First-principles data

Q: What does PBE0 give for SrZrSi2O7 [C2]?
A: The computed energy band gap is 7.26 eV.

Q: What does PBEsol give for V6RuCo [Pm-3]?
A: The lowest optical-branch frequency at the BZ center (negative for an imaginary mode) is 169.2 cm⁻¹, the EPC constant λ is 0.400 and the electronic MFP λe (T = 300 K) is 3.529 nm.

Task: estimate the PBEsol result for Hg2SeTe [P3m1] (+0.75% uniaxial strain along [1-100]).
Answer: strain energy 0.158 meV/atom and stress along the uniaxial loading direction (positive for tension) 0.239 GPa

Task: estimate the HSE06 result for TaIrSi [F-43m].
Answer: computed minimum direct energy gap 2.243 eV

Q: What does HSE06 give for Cu2Al3 [P-3m1]?
A: The electronic density of states near the Fermi level (within about 0.2 eV) is 0.195 states/eV per atom.

Task: estimate the optPBE-vdW result for Hf3Zn [P4/mmm].
Answer: lowest optical-branch frequency at the BZ center (negative for an imaginary mode) 82.31 cm⁻¹

Q: What does B3PW91 give for Ca3PbF8 [Pm-3m] (+0.8% biaxial strain parallel to (001))?
A: The computed minimum direct energy gap is 7.403 eV.

Task: estimate the r²SCAN result for TaNbAsP [Cm].
Answer: volume per atom 16.7 Å³/atom

Task: estimate the r²SCAN result for BaCrF6 [R-3m] (at 8 GPa) (remark: without LO-TO splitting).
Answer: highest Γ-point phonon frequency 660 cm⁻¹

Q: What does r2SCAN+D3(BJ) give for CeOHI [R-3m]?
A: The ρ is 6.365 g/cm³, the mean NN distance is 2.466 Å, the unit-cell parameter a is 3.882 Å, the c is 34.07 Å and the average distance from the Ce site to its 7 nearest neighbors is 2.311 Å.

Q: What does r2SCAN+D3(BJ) give for Sn3PtS6Se2 [P3m1] (-2.4% uniaxial deformation along [11-20])?
A: The volume per atom is 22.6 Å³/atom.

Q: What does r²SCAN give for SrAg2Y [Fm-3m]?
A: The heat of formation is -0.21 eV atom⁻¹.

Task: estimate the LDA result for CdY2Ag [Fm-3m].
Answer: electronic density of states near the Fermi level (within about 0.2 eV) 0.958 states/eV per atom, average vF 3.363 10⁵ m/s, Voigt–Reuss–Hill shear modulus 26.07 GPa, polycrystalline Young's modulus (Hill) 70.22 GPa, C11 95.08 GPa and C12 67.15 GPa

Task: estimate the HSE06 result for Ba3Sr3AsP2Br3 [Cm].
Answer: computed energy band gap 2.10 eV

Task: estimate the SevenNet-l3i5 (machine-learned potential) result for Ru5GeSi4 [P4/mmm].
Answer: volume per atom 13.0 Å³/atom

Task: estimate the PET-MAD-S 1.6 (machine-learned potential) result for Ba2CdC3N6 [C2/m].
Answer: heat of formation -0.67 eV atom⁻¹